DFT results

| Compound | Symmetry | Functional | Result |
|---|---|---|---|
| GaSiTe$_4$ | #82 | r²SCAN+rVV10 | avg. Bader vol. (Ga) 17.9 Å³; avg. Bader vol. (Si) 16.4 Å³; avg. Bader vol. (Te) 38.5 Å³ |
| YbSnF$_6$ | #148 | DFT-r2SCAN | avg. Bader vol. (Yb) 14.5 Å³; avg. Bader vol. (Sn) 10.3 Å³; avg. Bader vol. (F) 17.8 Å³ |
| La$_2$Zn$_2$Al | #65 | DFT-r2SCAN | avg. Bader vol. (La) 24.6 Å³; avg. Bader vol. (Zn) 22.7 Å³; avg. Bader vol. (Al) 27.7 Å³ |
| C$_{18}$H$_{22}$I$_2$N$_2$O$_7$ | #5 | r²SCAN+rVV10 | avg. Bader vol. (C) 9.4 Å³; avg. Bader vol. (H) 4.6 Å³; avg. Bader vol. (O) 17.0 Å³; avg. Bader vol. (N) 12.3 Å³; avg. Bader vol. (I) 45.7 Å³ |